Calculated properties

| formula | system | functional | remark | length of the shortest germanium–germanium bond [angstrom] | maximum Ge–Ge bond length [angstrom] | distance from surface Ge to the bonded Mo atom of the adsorbate [angstrom] |
|---|---|---|---|---|---|---|
| bare (100)-oriented germanium surface with asymmetric dimers in a primitive (2×2) pattern | surface Ge atom (bonded to 3 Ge, and to Mo of the adsorbate; 0.5 Å below the adsorbate-free surface's top heavy atom) beside the adsorbed product of the step MoO2Cl2 → MoO2Cl* + Cl*, at a coverage of 0.78/nm² | r2SCAN+rVV10 | the product may have lower forms | 2.45 | 2.54 | 2.54 |